First-principles data

According to r²SCAN on HSE06 geometries, Ni on Al's site in wurtzite AlN (P63mc) (charge +1, spin 1, about C3v symmetry, nucleus: Al with 4 N at 1.89 Å, 5.03 Å from the atom with the most spin) (remark: may be spin-contaminated) has an e²qQ/h of ²⁷Al of 0.60 MHz and a spin density integrated over the atom's Voronoi cell of 0.001 electrons.